First-principles data

Formula & System & Theory & Remark & ¹⁷O quadrupole coupling C_Q (eQV_zz/h) [MHz] & Electric-field-gradient (EFG) asymmetry η \\
\hline
amorphous InGaZnO4 & O atom (neighbours Zn at 1.85 Å (which has 3 O), Ga at 1.92 Å (4 O), Zn at 2.14 Å (4 O), In at 2.41 Å (6 O); 1.92 Å from the defect) at an O vacancy (charge +2; the missing O was bonded to 1 Ga and 2 Zn; nearest metals Zn at 2.0 Å, Zn at 2.0 Å, Ga at 2.6 Å, Ga at 2.9 Å and In at 3.7 Å) & HSE06 on r2SCAN geometries & such values missed their lab check; a learned potential made the glass; includes a lasting rearrangement of the glass & -3.99 & 0.63 \\